{"compound": "rhombohedral ScYO₂", "space_group": "R3̄m", "system": "neutral Sc vacancy, 28-atom simulation cell", "method": "DFT-r2SCAN", "remark": "doubtful: the moment doesn't fit the electron count, so bands are partly filled on this k-mesh", "net spin moment of the cell [μB]": 0.556, "largest spin moment on one atom [μB]": 0.018}